With SevenNet-l3i5 (machine-learned potential), we obtain for epsilon-SnCu$_3$ in Pmmn ((001) in-plane biaxial strain of -1.2%) a strain energy per atom of 1.270 meV per atom and an average in-plane stress (tensile positive) of -1.190 GPa.